First-principles data

Q: What does binary-encounter-Bethe (BEB) theory on G0W0 levels//ωB97X-D3(BJ) give for gaseous PMe2(NHtBu) (name: (tert-butylamino)dimethylphosphine) (remark: not checked against measurements)?
A: The total electron-impact ionization cross section at 70 eV is 24.9 Å², the total electron-impact ionization cross section at 100 eV is 23.9 Å², the total electron-impact ionization cross section at 200 eV is 18.6 Å², the total electron-impact ionization cross section at 500 eV is 10.7 Å² and the total electron-impact ionization cross section at 1000 eV is 6.47 Å².

Q: What does HSE06 give for the Ti-Hf pair (Ti_Al–Hf_Al) in wurtzite aluminum nitride (most stable geometry for each charge state) (remark: its two charges lie on unlike sites or axes; not checked against measurements)?
A: The transition level above the valence band top at a hydrostatic volume change of -1.5% (+1/0) is 4.181 eV, the transition level above the valence band top at a hydrostatic volume change of +1.5% (+1/0) is 4.105 eV, the transition level above the valence band top at -2% biaxial strain in the (001) plane (+1/0) is 4.238 eV, the transition level above the valence band top at +2% biaxial strain in the (001) plane (+1/0) is 3.996 eV, the transition level above the valence band top at -1% strain under uniaxial stress along [100] in the most favourable orientation (+1/0) is 4.129 eV and the transition level above the valence band top at +1% strain under uniaxial stress along [100] in the most favourable orientation (+1/0) is 4.102 eV.

Q: What does PBEsol on r2SCAN geometries give for Au at an interstitial site (Auᵢ) in hafnium carbide (HfC) in Fm3̄m, No. 225 (remark: not checked against measurements; it pushes an atom of C off its site)?
A: The solution energy (against bulk Au) is 7.98 eV.

Task: estimate the r2SCAN on r2SCAN+rVV10 geometries result for intact adsorbed HfI4 on monoclinic HfO₂ (1̄11) surface after fluorination (18.3 × 10¹⁴ F atoms/cm²) (adsorbate coverage of 0.76 per nm²) (remark: the surface is metastable, as it has a lower form; at best metastable, as a reacted form is lower; a bond of the surface opens).
Answer: shift of the vacuum level by the adsorbate (relative to the adsorbate-free surface) 0.31 eV

Q: What does HSE06 give for C on N's site next to Ge on Si's site in β-Si3N4 in P63/m (in its lowest form at each charge) (remark: not checked against measurements)?
A: The transition level above valence band (+1/0) is 1.22 eV, the pressure coefficient of the transition level's height above the valence band (+1/0) is 18 meV/GPa and the pressure coefficient of the transition level's depth below the conduction band (+1/0) is -4 meV/GPa.

Task: estimate the r2SCAN result for BP:O (F-43m, N_O = 6.7×10²⁰ cm⁻³, 1.56% of P sites) (ordered array of charge-neutral dopants, undoped r2SCAN cell parameters, dopant point group 3m) (remark: not checked against measurements).
Answer: mean nearest-neighbor distance of O 1.913 Å, shortest nearest-neighbor distance of O 1.654 Å, longest nearest-neighbor distance of O 2.688 Å, displacement of O from the lattice site 0.44 Å, magnetic moment per dopant 1 μB and mean nearest-neighbor distance of the replaced atom in the undoped host 1.964 Å

Task: estimate the RPBE//rev-vdW-DF2 result for CH₃-precovered (5.6 nm⁻²), Al-terminated RuAl(100) with adsorbed RuF₅ (periodic surface cell of 1.07 square nanometres) (remark: the same calculation in rev-vdW-DF2 missed its lab check on clean surfaces; the layer rearranges into a higher form than its reference, and a lower one may exist; it may split as it lands).
Answer: change in adsorption energy from the clean surface (positive if weaker) 2.30 eV

Task: estimate the r2SCAN+rVV10 result for a bilayer of H-MoSTe (S-Mo-Te from the bottom) sliding from AbA BaB to AbA CbC stacking (sites lettered from the bottom, anions in capitals).
Answer: lattice constant (fixed at the lone layer's) 3.350 Å